Computed values

adsorbate-free Mo (110) facet, surface Mo atom (bonded to 10 Mo, and to O of the adsorbate; 0.2 Å above the adsorbate-free surface's top heavy atom) beside intact adsorbed benzaldehyde, surface coverage 0.89 nm⁻²
functional: RPBE ΔSCF on r2SCAN+rVV10 geometries
remark: its lab check passed, but had no case like this
Mo 3d5/2 BE (vs. EF, one-point calibration to experiment): 228.13 eV
ΔBE(Mo 3d5/2) vs. the substrate peak: 0.23 eV

bare m-HfO2(001) surface, Mo atom (bonded to 2 O and 2 Cl, and to 2 O of the surface) of intact adsorbed MoO2Cl2, surface coverage 0.95 nm⁻²
functional: PBEsol ΔSCF on r2SCAN+rVV10 geometries
remark: its lab check passed, but had no case like this; the surface is metastable, as it has a lower form; partly dissociated, with a bond stretched by over 18%; its calibration, in a metal, may not carry over; at best metastable, as a reacted form is lower; a bond of the surface opens; less sure, as electrons probably drifted into a level that the hole pulls down; functionals disagree widely; less sure for a transition metal in a compound
Mo 3d5/2 BE (vs. E_vac of the adsorbate-free surface, one-point calibration to experiment): 237.56 eV

monoclinic HfO2(010) between Mo(110) electrodes, Mo atom (bonded to 13 Mo at 2.54 to 3.25 Å; 2.2 Å into the electrode from the electrode's outer plane) in a stack
functional: PBEsol ΔSCF on r2SCAN geometries
remark: atoms' shifts narrowly missed their lab check; one small model of the interface
Mo 3d5/2 BE (vs. EF, calibrated to one measured line): 228.13 eV
ΔBE (Mo 3d, vs. electrode-interior mean): -0.05 eV
initial-state Mo 3d CLS (vs. electrode interior average): -0.07 eV
final-state effect on the molybdenum 3d binding energy relative to the average inside the electrode: 0.02 eV

Ir(111), with a quarter layer of O in fcc hollows (2×2), Mo atom (bonded to 2 O and 2 Cl, and to O of the surface) of intact adsorbed MoO2Cl2, coverage 0.98 per nm²
functional: RPBE ΔSCF on r2SCAN+rVV10 geometries
remark: its lab check passed, but had no case like this; its calibration, in a metal, may not carry over; a bond of the surface opens; less sure for a transition metal in a compound
Mo 3d5/2 BE (vs. EF, one-point calibration to experiment): 230.00 eV